tetragonal Pd5Ag4Zn (space group P4/mmm, tetragonal) by PET-OMAD-S (machine-learned potential) => modulus of rigidity (Hill average) 38.74 GPa, modulus of elasticity (Hill average) 106.8 GPa, single-crystal elastic constant C11 200.1 GPa, single-crystal elastic constant C12 90.79 GPa, single-crystal elastic constant C13 142.3 GPa, single-crystal elastic constant C33 164.4 GPa
BaCaCo5Ge4 (space group Cm) by DFT-PBEsol => density of states within about 0.4 eV of the Fermi energy 0.815 states/eV per atom, spin polarization near the Fermi level -20.90 %, largest on-site spin moment 0.724 Bohr magnetons, formation energy referenced to the C2/m phases of Ba2Co5Ge4 and Ca2Co5Ge4 23.32 meV/atom
trigonal ScPd2AgGa2 (space group P-3m1, trigonal) by MACE-MPA-0 (machine-learned potential) => lowest Γ-point phonon frequency excluding acoustic modes (imaginary reported as negative) 65.53 cm^-1
trigonal TaNb2N3 (space group P-3m1, trigonal), carbon-on-nitrogen substitution (site 4 of 4), 1 in 24 by DFT-HSE06 => density of states within about 0.4 eV of the Fermi energy 0.167 states/eV per atom
tetragonal MgCuP (space group P4/nmm, tetragonal) by DFT (LDA) (remark: doubtful: it includes the strain energy of another functional's geometry) => E_f -0.4 eV atom⁻¹
orthorhombic LaLu3Cr4C2Si4 (space group Amm2, orthorhombic) by OFR2 => density of states within about 0.4 eV of the Fermi energy 0.756 states/eV per atom
(10-10)-oriented hexagonal Ti2Ge surface (space group P-62m, hexagonal), 17.9 Å film by DFT (LDA) => E_vac − E_F 3.7 eV
La3AlO (space group Cmcm), (100) surface, 3.8 Å film by DFT-HSE06 => density of states within about 0.2 eV of the Fermi energy 0.863 states/eV per atom